Task: estimate the GGA-PBEsol result for PdCuAsO in #129.
Answer: density of states within about 0.2 eV of the Fermi energy 0.518 states/eV per atom, Voigt–Reuss–Hill shear modulus 15.89 GPa, Young's modulus (Voigt–Reuss–Hill average) 45.22 GPa, c11 160.0 GPa, c12 119.2 GPa and c13 66.63 GPa

Q: What does r²SCAN give for Mg5Hg2S6Se in Imm2?
A: The calculated E_g (direct) is 1.247 eV.

Task: estimate the GGA-PBEsol result for Nb₃Al₅ in #47.
Answer: ρ(300 K) 24 μΩ cm

Q: What does GGA-PBEsol give for Be₄CdZn₃S₈ in #156?
A: The K_0 is 82 GPa.

Q: What does HSE give for In2Ga3As2Sb3 in R3m (-0.5% biaxial strain in the (10-10) plane)?
A: The mean atomic volume is 29 Å^3/atom.

Task: estimate the r²SCAN result for AgCuGa₂O₄ in #187 (4.5 GPa).
Answer: mean atomic volume 11 Å^3/atom

Task: estimate the r²SCAN result for SiSn in #8 (3 GPa) (remark: without LO-TO splitting).
Answer: highest optical phonon frequency at Γ 482 cm⁻¹

Task: estimate the GGA-PBEsol result for MgZn₄Te₄Se in #82.
Answer: total (electronic + ionic) dielectric constant 11